{"formula": "CdZn2Te3", "sg": "Cc", "case": "Cd-site In (In_Cd)", "xc": "HSE06", "remark": "further charges may be stable", "charge-state transition level (+1/-1) referenced to the VBM [eV]": 1.88, "charge-state transition level (+1/-1) under the CBM [eV]": 0.13}
{"formula": "ZrGe2O6", "sg": "C2/c", "case": "O-site F (F_O), site (0.13, 0.49, 0.95), multiplicity 8, Wyckoff letter f", "xc": "r2SCAN with HSE06 band edges", "remark": "further charges may be stable", "charge-state transition level (+1/-1) referenced to the VBM [eV]": 3.99, "charge-state transition level (+1/-1) under the CBM [eV]": 2.06}
{"formula": "B-tantalum pentoxide", "sg": "C2/c", "case": "Ta-site La (La_Ta)", "xc": "DD-RSH-CAM", "charge-state transition level (+4/+3) referenced to the VBM [eV]": 1.20, "charge-state transition level (+4/+3) under the CBM [eV]": 4.51, "charge-state transition level (+3/+2) referenced to the VBM [eV]": 1.66, "charge-state transition level (+3/+2) under the CBM [eV]": 4.04, "charge-state transition level (+2/0) referenced to the VBM [eV]": 1.92, "charge-state transition level (+2/0) under the CBM [eV]": 3.79}
{"formula": "Nd(IO3)3", "sg": "P21/c", "case": "Nd vacancy", "xc": "r2SCAN with HSE06 band edges", "remark": "further charges may be stable; 4f levels left out", "charge-state transition level (+1/-3) referenced to the VBM [eV]": 1.94, "charge-state transition level (+1/-3) under the CBM [eV]": 2.97}